compound	theory	valence offset (film less substrate) [eV]	conduction offset (film less substrate) [eV]
R-3m NaScO2(0001) on Fd-3m Ge(110), fit 2	r2SCAN+rVV10 with HSE06 band edges	-1.01	4.11
PbTe(100) [Fm-3m]/ZrO2(11-1) [P21/c]	r2SCAN+rVV10 with HSE06 band edges	2.99	-1.82
WSe2(0001) [P63/mmc]/MgB7(011) [Imma]	r2SCAN+rVV10 with HSE06 band edges	0.0738	-0.664
Fd-3m Ge(100) on Pm-3m Mg3NF3(100)	r2SCAN+rVV10 with HSE06 band edges	3.75	-1.06
Nb2O5(100) [C2/c]/Mg2PN3(100) [Cmc21]	r2SCAN+rVV10 with HSE06 band edges	-1.84	-2.88
TlInSe2(100) [I4/mcm]/ZnSe(111)B [F-43m], coincidence cell 2	r2SCAN+rVV10 with HSE06 band edges	0.216	-1.18
Cs2HgO2(001) [I4/mmm]/BaTe(100) [Fm-3m]	r2SCAN+rVV10 with HSE06 band edges	-0.624	0.740
Rb2HgO2(110) [I4/mmm]/BiNbO4(010) [Pnna]	r2SCAN+rVV10 with HSE06 band edges	0.243	-0.505
As2Te3(201) [C2/m]/InGaSb2(001) [P-4m2] [zincblende (100)]	r2SCAN+rVV10 with HSE06 band edges	-0.750	-0.198
Pa-3 ZnSe2(100) on Fm-3m LiH(100)	r2SCAN+rVV10 with HSE06 band edges	-0.0761	-2.39
P-3m1 Cs2PtC2(10-10) on F-43m CdS(110)	r2SCAN+rVV10 with HSE06 band edges	2.29	1.69
Ia-3 La2O3(110) on Fm-3m HgF2(110)	r2SCAN+rVV10 with HSE06 band edges	1.55	3.98